Computed values

- Bi4As3Se in Pm: r2SCAN+rVV10 density 8.54 g/cm³, energy above competing phases 57 meV/atom, cohesive energy 2.81 eV/atom, states at Fermi level 0.36 per eV per atom
- Y36CrW5O72 in P-1: r2SCAN meta-GGA density 5.77 g/cm³, energy above competing phases 15 meV/atom, cohesive energy 7.06 eV/atom
- CuMg2GaTe4 in I-42m: r2SCAN+rVV10 density 4.78 g/cm³, energy above competing phases 41 meV/atom, cohesive energy 3.24 eV/atom
- Pr15TmI16O80 in C2: r2SCAN meta-GGA density 5.60 g/cm³, energy above competing phases 57 meV/atom
- Zr2TaTe6 in C2/m: rev-vdW-DF2 density 7.27 g/cm³, energy above competing phases 27 meV/atom, states at Fermi level 0.45 per eV per atom
- Sn2Te3 in R-3m: r2SCANh density 6.32 g/cm³, energy above competing phases 1 meV/atom
- Ni2MnTe3 in P21/m: r2SCAN+rVV10 density 6.98 g/cm³, energy above competing phases 49 meV/atom, cohesive energy 3.75 eV/atom, states at Fermi level 0.62 per eV per atom
- RbNi2S2 in I4/mmm: r2SCAN meta-GGA density 4.64 g/cm³, energy above competing phases 55 meV/atom, cohesive energy 3.93 eV/atom, states at Fermi level 0.55 per eV per atom